Calculations on the reaction Ru(EtCp)2* → Ru(EtCp)* + (EtCp)* on Ru(0001) precovered with 5.0 O per nm² (A = 1.59 nm²) with optB88-vdW//rev-vdW-DF2 (remark: the same calculation in rev-vdW-DF2 missed its lab check on clean surfaces' barriers; a lower path, on which other bonds change too, may exist; the path may rise further; only an estimate, as no saddle converged) yield an activation barrier relative to the adsorbed reactant of 1.74 eV.
With optB88-vdW//rev-vdW-DF2, we obtain for the reaction COOH* → CO* + OH* on Rh(211) (remark: the same calculation in rev-vdW-DF2 missed its lab check) an activation barrier relative to the adsorbed reactant of 0.46 eV.
Calculations on breakdown of CHCHCCHCH already adsorbed on molybdenum (110) into CHCHC* and C2H2* with r²SCAN+rVV10//rev-vdW-DF2 (remark: the same calculation in rev-vdW-DF2 missed its lab check) yield an activation barrier relative to the adsorbed reactant of 0.61 eV.
Calculations on CH3C(CH)CH2* → CH3C(CH)CH* + H* on Al/Ir-terminated IrAl(110) with r²SCAN+rVV10//rev-vdW-DF2 (remark: the same calculation in rev-vdW-DF2 missed its lab check) yield an activation barrier relative to the adsorbed reactant of 0.36 eV.
Calculations on the reaction SiHI2* → SiHI* + I* on Ru/Si-terminated CsCl-type RuSi(110) with optB88-vdW//rev-vdW-DF2 (remark: the same calculation in rev-vdW-DF2 missed its lab check) yield an activation barrier relative to the adsorbed reactant of 0.36 eV.
Calculations on *CH3N(CH)CHCN(CH3)CH3 → *CH3N(CH)CHCN(CH2)CH3 + *H over Co(0001) with RPBE//rev-vdW-DF2 yield an activation barrier relative to the adsorbed reactant of 0.99 eV.
Calculations on the reaction Co(CO)* → Co* + CO* on Co/Si-terminated CoSi(100) precovered with 9.4 SiCl per nm² (A = 1.17 nm²) with optB88-vdW//rev-vdW-DF2 (remark: the same calculation in rev-vdW-DF2 missed its lab check on clean surfaces' barriers; the layer rearranges into a higher form than its reference, and a lower one may exist; the barrier may be too high, as the path starts above the reactants' lowest state) yield an activation barrier relative to the adsorbed reactant of 1.61 eV and an activation energy of the reverse reaction from the separately adsorbed products of 1.27 eV.
Calculations on the decomposition step of surface-bound cyclic C(CH3)CH2CH2CH2CH2 to cyclic C(CH3)CH2CH2CH2CH plus adsorbed H on Ir(111) with optB88-vdW//rev-vdW-DF2 (remark: the same calculation in rev-vdW-DF2 missed its lab check) yield an activation barrier relative to the adsorbed reactant of 0.44 eV.